[r2SCAN+rVV10] clean W(110) surface, O atom (in OH; bonded to H, and to 3 W of the surface) of the adsorbed product of the step H2O → OH* + H* (H2O dissociates at a bond to H), at a coverage of 0.88/nm² (remark: the product may have lower forms): length of the O–H bond = 0.96 Å, smallest r(O–W) to a substrate atom = 2.12 Å, longest adsorbate–surface O–W bond = 2.25 Å, vertical distance above the highest heavy atom of the adsorbate-free surface = 1.4 Å
[r2SCAN+rVV10] Ta2O5 (amorphous, 4.7 surface OH per nm²), surface O atom (bonded to H and Ta, and to Al of the adsorbate; 1.0 Å below the adsorbate-free surface's top heavy atom) beside the adsorbed product of the step O-AlMe(OiPr)* + H2O → O-Al(OH)(OiPr)* + CH4 (earlier: AlMe2(OiPr) monomer binds at O-H and loses Me as CH4), at a coverage of 0.79/nm² (remark: one small patch, and a learned potential made the glass; the surface is metastable, as it has a lower form; the product may have lower forms): length of the O–H bond = 0.97 Å, length of the O–Ta bond = 2.15 Å, surface–adsorbate O–Al bond length = 1.82 Å